r²SCAN predicts that the Hf-Ta-Ga compound HfTaGa (Ima2) has a D(E) averaged from about 0.2 eV below to about 0.2 eV above EF of 0.351 states/eV per atom, a free-carrier plasma energy averaged over all directions of 3.119 eV and a (ρλ)_avg over directions of 23.61 10⁻¹⁶ Ω m².